Calculations on Ge incorporated on the P sublattice (8-fold site) in Zn4CsP3 [P4/mmm] (1 in 12) with r2SCAN yield an a-axis lattice constant of 4.045 Å, a lattice constant c of 10.50 Å, a doped-site bond distance d_avg, averaged over the 8 nearest neighbours of 2.569 Å and a change in average atomic volume of 0.175 %.